Calculated properties

RuNdBa2O6 (No. 225) was studied in DFT-r2SCAN, where its Curie–Weiss temperature excluding 4f moments equals -253 K. Sc3NiPt2 (P-3m1) was studied in DFT-r2SCAN (remark: metallic, and in good metals electrons carry most of the heat), where its K/μ equals 3.15, its speed of sound (longitudinal) equals 4.56 km s⁻¹, its vt equals 2.16 km s⁻¹, its mean acoustic wave velocity equals 2.43 km s⁻¹, its θ_Debye equals 281 K and its κL,min equals 0.74 W m-1 K-1. ZnAgRuLa2 (No. 11) was studied in DFT-r2SCAN, where its shear modulus G equals 11.9 GPa, its modulus of elasticity equals 33.1 GPa, its Poisson's ratio equals 0.39, its mass density equals 7.55 g/cc, its bulk modulus of elasticity equals 51.1 GPa and its universal anisotropy factor AU equals 2.9. Within DFT-r2SCAN, Sc2Se2S (C2/m) is found to have a band-gap shift per unit pressure of -65.3 meV/GPa, a computed dE_g/d ln V of 3.58 eV, a computed hydrostatic deformation potential of the lowest direct gap (dE/d ln V) of 1.90 eV and a bulk modulus of elasticity of 54.9 GPa. Nb4Ta4Ti3 (No. 12) was studied in DFT-r2SCAN, where its intensity reflection coefficient at 450 nm equals 49 %, its intensity reflection coefficient at 550 nm equals 46 %, its intensity reflection coefficient at 633 nm equals 56 % and its intensity reflection coefficient at 650 nm equals 60 %. Within DFT-r2SCAN, Ti2MnCu (P4/mmm) is found to have a Ti-site Vzz of 1.21 ×10²¹ V/m², an asymmetry parameter of the electric field gradient at Ti of 0.00, a magnitude of CQ(Ti) of 7.23 MHz, a highest zero-field quadrupole resonance frequency of the Ti nuclei of 1.55 MHz, a Mn-site Vzz of 2.55 ×10²¹ V/m² and an asymmetry parameter of the electric field gradient at Mn of 0.00. Within DFT-r2SCAN, SrFe2OSe2 (Pmmn) is found to have a band-gap shift per unit pressure of -32.8 meV/GPa, a computed dE_g/d ln V of 1.71 eV, a computed hydrostatic deformation potential of the lowest direct gap (dE/d ln V) of 1.32 eV, a logarithmic volume derivative of the magnetic moment of 0.19 and a bulk modulus of elasticity of 52.0 GPa. Y2Fe2Si2C (C2/m) was studied in DFT-r2SCAN, where its largest sphere-integrated spin magnetisation equals 1.48 Bohr magnetons.